{"compound": "bixbyite diindium trioxide", "system": "In-site Cu, charge 0, spin 1, on the In site with 6 O at a mean 2.18 Å, about S6 symmetry, nucleus: In with 6 O at 2.13 to 2.22 Å, 3.3 Å from the atom with the most spin, mean of 6 alike", "method": "DD-PBE0 on HSE06 geometries", "remark": "the isotropic part lacks core polarization", "¹¹⁵In isotropic hyperfine constant [MHz]": -31.6, "¹¹⁵In anisotropic HF coupling A_aniso (A∥ = A_iso + 2A_aniso) [MHz]": 0.20}